Simulation summary

With a calculation of the electrons' pair interaction (RPA screening on LDA's bands, with Morel-Anderson retardation), we obtain for Os₂RbO₆ (Fd-3m, #227) a renormalized Coulomb parameter μ* at a phonon frequency of 25 meV of 0.07.